Computed values

Compound & Space group & Case & Method & Remark & Result \\
\hline
Y2MnS4 & I41/amd & In substituting for Y, 1 in 8 & PBEsol & - & net μ_spin per cell 20 μB; largest atomic spin magnetic moment 4.184 μB \\
β-CuCNS & #186 & substitutional vanadium impurity at the copper site, 1 out of 8 & PBEsol & - & net μ_spin per cell 4.002 μB; largest atomic spin magnetic moment 2.645 μB \\
KBiS2 & #164 & neutral bismuth antisite on the sulfur site, 36 atoms per supercell & DD-RSH-CAM & doubtful & net μ_spin per cell 1 μB \\
cubic BP & - & substitutional chromium impurity at the boron site, 1 out of 27 & r2SCAN & - & net μ_spin per cell 3 μB; largest atomic spin magnetic moment 2.439 μB \\
epsilon-FeSi & #198 & substitutional molybdenum impurity at the silicon site, 1 out of 16 & r2SCAN & - & net μ_spin per cell 14.04 μB; largest atomic spin magnetic moment 1.801 μB \\
Mg2AgInTe4 & I-42m & Pb substituting for In, 1 in 5 & r2SCAN+rVV10 & - & net μ_spin per cell 1 μB; largest atomic spin magnetic moment 0.125 μB \\
In5GaP6 & P3m1 & neutral Ga-on-P antisite (site 1 of 6), 36-atom cell & PBE0 & doubtful: the moment doesn't fit the electron count, so bands are partly filled on this k-mesh & net μ_spin per cell 0.999 μB; largest atomic spin magnetic moment 0.157 μB \\
LaBiAl2O6 & #44 & substitutional phosphorus impurity at the oxygen site (site 2 of 3), 4.17% P doping & r2SCAN+D3(BJ) & - & net μ_spin per cell 1 μB; largest atomic spin magnetic moment 0.258 μB \\
Sr3CaHf4O12 & Pm & Lu substituting for Hf (site 2 of 2), 1 in 8 & vdW-DF-cx & doubtful: the moment doesn't fit the electron count, so bands are partly filled on this k-mesh & net μ_spin per cell 0.890 μB; largest atomic spin magnetic moment 0.110 μB \\
KTlTe2 & #140 & substitutional arsenic impurity at the tellurium site, 1 out of 16 & optB86b-vdW & - & net μ_spin per cell 1 μB; largest atomic spin magnetic moment 0.297 μB \\
Zr3GeO8 & #121 & substitutional lithium impurity at the zirconium site (8-fold site), 1 out of 6 & r2SCAN & - & net μ_spin per cell 3 μB; largest atomic spin magnetic moment 0.557 μB \\
Ga5AlN6 & #25 & neutral aluminum vacancy, 48 atoms per supercell & PBEsol & - & net μ_spin per cell 3 μB; largest atomic spin magnetic moment 0.491 μB \\
K2NiF4-type Ba2ZrO4 & - & substitutional tantalum impurity at the zirconium site, 1 out of 5 & LDA & doubtful & net μ_spin per cell 0.000 μB; largest atomic spin magnetic moment 0.000 μB \\
alpha-SrTa2O6 & - & substitutional silver impurity at the strontium site, 1 out of 4 & BEEF-vdW & doubtful: the moment doesn't fit the electron count, so bands are partly filled on this k-mesh & net μ_spin per cell 0.833 μB; largest atomic spin magnetic moment 0.312 μB \\
Mn4NiAuN2 & #187 & substitutional palladium impurity at the nickel site, 1 out of 4 & HSE06 & - & net μ_spin per cell 62.06 μB; largest atomic spin magnetic moment 3.737 μB \\
HgZnSn2Sb4 & #82 & substitutional iron impurity at the tin site (site 2 of 2), 1 out of 8 & r2SCAN & - & net μ_spin per cell 4 μB; largest atomic spin magnetic moment 3.421 μB \\
In3Ga3P4As2 & Pmm2 & neutral In vacancy (next to 4 P), 24-atom cell & PBEsol & doubtful: the moment doesn't fit the electron count, so bands are partly filled on this k-mesh & net μ_spin per cell 1.326 μB; largest atomic spin magnetic moment 0.165 μB \\
TiGaF5 & #15 & substitutional scandium impurity at the titanium site, 1 out of 4 & PBEsol & - & net μ_spin per cell 1 μB \\
KNa2AsI6 & #146 & neutral potassium vacancy, 40 atoms per supercell & LDA & doubtful & net μ_spin per cell 0.002 μB; largest atomic spin magnetic moment 0.000 μB \\
Ta2WVS8 & #25 & neutral tantalum vacancy (site 2 of 2), 24 atoms per supercell & HISS & - & net μ_spin per cell 1.001 μB; largest atomic spin magnetic moment 0.410 μB \\
Cd2HgZn3S6 & P3m1 & neutral Cd vacancy (site 1 of 2), 36-atom cell & PBEsol & doubtful: the moment doesn't fit the electron count, so bands are partly filled on this k-mesh & net μ_spin per cell 1.108 μB; largest atomic spin magnetic moment 0.165 μB \\
RaFeTeO6 & #149 & neutral oxygen vacancy, 27 atoms per supercell & PBEsol & doubtful: the cell isn't fully relaxed & net μ_spin per cell 8 μB; largest atomic spin magnetic moment 2.660 μB \\
Eu2SiS4 & #11 & substitutional lutetium impurity at the europium site (site 2 of 2), 12.5% Lu doping & HSE06 & doubtful & net μ_spin per cell 49 μB; largest atomic spin magnetic moment 6.720 μB \\
SeO2 & Pmc21 & Bi substituting for Se (site 2 of 2), 1 in 8 & r2SCAN+D3(BJ) & - & net μ_spin per cell 1 μB; largest atomic spin magnetic moment 0.458 μB \\